DFT results

With r²SCAN+rVV10, we obtain for the band of the bend of CH bonded to two C and Ru (mixed with the C-C stretch of CH bonded to two C and Ru; the highest in wavenumber of 5 such; 2 modes per cell) at the reacting site before the step O-Ru(C5H5)* + H2O → O-Ru(OH)* + CpH (earlier: RuCp2 binds at O-H and loses Cp as CpH) on α-cristobalite SiO2(101) with 4.9 single silanols per nm² (1.6 nm² cell) (remark: such values missed their lab check in r2SCAN+rVV10) a harmonic wavenumber (intensity-weighted mean) of 1414 cm-1 and a harmonic wavenumber with D in place of H of 1293 cm-1.